Simulation summary

## Al2AsP (C222)
PET-OMat-S (machine-learned potential) results
bulk modulus K: 74 GPa

## LaPdSn$_2$Si (I4mm)
DFT (PBEsol) results
bulk modulus K: 89 GPa

## Pb$_7$CdTe$_8$ (Pmmm)
PET-OMAD-S (machine-learned potential) results
bulk modulus K: 42 GPa

## Mg$_2$ZrPt$_4$Ge (P4/mmm)
SevenNet-0 (machine-learned potential) results
remark: doubtful: the cell is unstable against strain in DFT
bulk modulus K: 160 GPa